Q: What does rev-vdW-DF2 give for the SiH4–NiSi(010) adsorption system (nickel/silicon surface termination, Miller indices in the b < a < c setting) (remark: some starts fell apart, so it may be short-lived)?
A: The closest Si(ads)–Ni(surf) contact is 2.31 Å, the closest H(ads)–Ni(surf) contact is 1.60 Å and the largest Si-H bond length inside the adsorbate is 1.70 Å.

Task: estimate the rev-vdW-DF2 result for cyclo[CH(SiH3)CHCHCHCH]* on Ni-terminated δ-Ni2Si(100) (b < a < c setting).
Answer: closest Si(ads)–Ni(surf) contact 2.24 Å, closest H(ads)–Ni(surf) contact 1.56 Å, closest C(ads)–Ni(surf) contact 2.07 Å, largest Si-H bond length inside the adsorbate 1.78 Å, intra-adsorbate Si–C bond length 1.91 Å and length of the longest C-C bond within the adsorbed species 1.52 Å